{"compound": "SnPtS4", "space_group": "#12", "method": "PBE+D3(BJ)", "hole mass (harmonic mean over directions) [m_e]": 0.516}
{"compound": "Pd3P2S8", "space_group": "P-3m1", "system": "Sb substituting for P, 1 in 4", "method": "PBE", "remark": "doubtful: it includes the strain energy of another functional's geometry", "substitution energy [eV]": 1.4}
{"compound": "Al3In", "space_group": "#221", "method": "LDA", "volume [Å³ per atom]": 18}
{"compound": "α-cristobalite-like CO2", "space_group": "P41212", "system": "(001) surface, 9.9 Å film", "method": "HSE03", "ionization energy [eV]": 10.4}
{"compound": "rock salt tin monotelluride", "system": "(001) surface, slab thickness = 16.0 Å", "method": "LDA", "ionization energy [eV]": 4.3}
{"compound": "HZO", "space_group": "#14", "system": "(001) surface, slab thickness = 10.7 Å", "method": "SevenNet-0 (machine-learned potential)", "surface energy [J/m²]": 1.2}
{"compound": "TaWTe4", "space_group": "#187", "method": "rev-vdW-DF2", "lattice constant a [Å]": 3.616, "lattice constant c [Å]": 13.98}
{"compound": "cotunnite-type CaH2", "space_group": "Pnma", "system": "(100) surface, 11.8 Å film", "method": "HSE06@PBE", "ionization energy [eV]": 5.9}